DFT results

Within r2SCAN, an O atom (bonded to 3 In; to 3 In and 1 Zn without the defect; 1.82 Å from the defect) at an O vacancy (charge +2; the missing O was bonded to 2 In and 1 Zn; nearest metals In at 2.0 Å, In at 2.1 Å, Zn at 2.3 Å, Ga at 3.1 Å and Zn at 3.2 Å) in amorphous InGaZnO4 of low density (5.24 g/cm³) (remark: such values missed their lab check; a learned potential made the glass; includes a lasting rearrangement of the glass) is found to have a ¹⁷O quadrupolar coupling constant C_Q of 4.91 MHz and an EFG tensor asymmetry of 0.13.

An O atom (bonded to 3 In and 1 Ga at 1.97 to 2.60 Å) in amorphous 2:1:2 indium-gallium-zinc oxide (quenched, defect-free, sample ID 3) was studied in r2SCAN (remark: such values missed their lab check; a learned potential made the glass), where its ¹⁷O quadrupolar coupling constant C_Q equals 3.77 MHz and its EFG tensor asymmetry equals 0.66.

An O atom (bonded to 3 In and 1 Zn at 1.96 to 2.26 Å) in amorphous In-Ga-Zn oxide (In:Ga:Zn = 2:1:1) (defect-free, quenched sample 2) was studied in HSE06 on r2SCAN geometries (remark: such values missed their lab check; a learned potential made the glass), where its ¹⁷O quadrupolar coupling constant C_Q equals 2.32 MHz.

An O atom (bonded to 4 Ga; 2.39 Å from the defect) at an O vacancy holding one H (charge +1; as H on metal; the missing O was bonded to 3 Ga; nearest metals Ga at 1.7 Å, Ga at 2.0 Å, Ga at 2.0 Å, Ga at 2.9 Å and Ga at 3.1 Å) in amorphous-phase Ga₂O₃ was studied in LAK on r2SCAN geometries (remark: such values missed their lab check; a learned potential made the glass), where its ¹⁷O quadrupolar coupling constant C_Q equals 3.74 MHz.

An O atom (bonded to 1 Ga and 3 Zn; 2.55 Å from the defect) at an O vacancy (charge 0; the missing O was bonded to 1 In, 1 Ga and 2 Zn; nearest metals Ga at 1.8 Å, Zn at 1.9 Å, Zn at 2.4 Å, In at 2.5 Å and In at 3.4 Å) in amorphous In-Ga-Zn oxide (In:Ga:Zn = 3:1:2) was studied in LAK on r2SCAN geometries (remark: such values missed their lab check; a learned potential made the glass), where its ¹⁷O quadrupolar coupling constant C_Q equals 4.15 MHz.

Within r2SCAN with semicore states, an O atom (bonded to 2 In and 1 Ga at 1.88 to 2.19 Å) in amorphous In-Ga oxide (In:Ga = 1:1) (defect-free, quenched sample 2) (remark: such values missed their lab check; a learned potential made the glass) is found to have a ¹⁷O quadrupolar coupling constant C_Q of 5.55 MHz.

An O atom (bonded to 1 In and 2 Zn; to 2 In and 2 Zn without the defect; 1.88 Å from the defect) at interstitial H (charge -1; as a hydroxyl; nearest metals Zn at 2.5 Å, In at 2.5 Å, In at 2.5 Å, In at 2.7 Å and Zn at 2.9 Å) in amorphous 4:2:3 indium-gallium-zinc oxide was studied in r2SCAN (remark: such values missed their lab check; a learned potential made the glass; it may ionize in a larger cell; metals trap two of the electrons, and in HSE06 such forms are almost never as stable as charge +1), where its ¹⁷O quadrupolar coupling constant C_Q equals -2.07 MHz and its EFG tensor asymmetry equals 0.23.

An O atom (bonded to 2 In and 2 Zn; 3.80 Å from the defect) at interstitial H (charge -1; as a hydroxyl; nearest metals Ga at 2.5 Å, Ga at 2.6 Å, Ga at 2.6 Å, Ga at 2.6 Å and In at 2.6 Å) in amorphous 1:2:1 indium-gallium-zinc oxide was studied in LAK on r2SCAN geometries (remark: such values missed their lab check; a learned potential made the glass; metals trap two of the electrons, and in HSE06 such forms are almost never as stable as charge +1), where its ¹⁷O quadrupolar coupling constant C_Q equals -1.36 MHz.

Within LAK on r2SCAN geometries, an O atom (bonded to 4 In; 3.11 Å from the defect) at an O vacancy holding one H (charge +1; as H on metal; the missing O was bonded to 4 In; nearest metals In at 2.0 Å, In at 2.5 Å, In at 2.6 Å, In at 3.0 Å and In at 3.7 Å) in amorphous-phase In₂O₃ (remark: such values missed their lab check; a learned potential made the glass; the sign means little, as η is near 1) is found to have a ¹⁷O quadrupolar coupling constant C_Q of -2.83 MHz.

Within LAK on r2SCAN geometries, an O atom (neighbours In at 2.15 Å (which has 6 O), In at 2.22 Å (6 O), In at 2.26 Å (6 O), In at 2.34 Å (5 O); 3.87 Å from the defect) at an O vacancy (charge +2; the missing O was bonded to 3 In and 1 Zn; nearest metals In at 2.5 Å, In at 2.5 Å, In at 2.6 Å, Zn at 2.7 Å and In at 3.3 Å) in amorphous 10:1:1 indium-gallium-zinc oxide (remark: such values missed their lab check; a learned potential made the glass) is found to have a ¹⁷O quadrupolar coupling constant C_Q of -1.36 MHz and an EFG tensor asymmetry of 0.55.

An O atom (bonded to 2 Ga and 1 Zn; 3.00 Å from the defect) at interstitial H (charge -1; as H on metal; nearest metals In at 1.8 Å, Ga at 2.7 Å, Ga at 2.7 Å, Zn at 2.8 Å and Zn at 2.9 Å) in amorphous 1:3:2 indium-gallium-zinc oxide was studied in LAK on r2SCAN geometries (remark: such values missed their lab check; a learned potential made the glass; usually not the lowest form at this charge), where its ¹⁷O quadrupolar coupling constant C_Q equals 4.28 MHz.

Within LAK on r2SCAN geometries, an O atom (bonded to 1 In, 1 Ga and 1 Zn; 3.04 Å from the defect) at an O vacancy (charge +2; the missing O was bonded to 1 In, 1 Ga and 1 Zn; nearest metals In at 2.2 Å, Zn at 2.3 Å, Ga at 2.8 Å, Zn at 3.1 Å and Zn at 3.4 Å) in amorphous 1:1:4 indium-gallium-zinc oxide (remark: such values missed their lab check; a learned potential made the glass) is found to have a ¹⁷O quadrupolar coupling constant C_Q of 4.24 MHz.